First-principles data

formula & space group & theory & ΔE$_f$ [eV atom⁻¹] \\
\hline
Hf$_2$TaIr & No. 123 & r2SCAN & -0.50 \\
Ru4Al3Ge & P4/mmm & HSE06 & -0.75 \\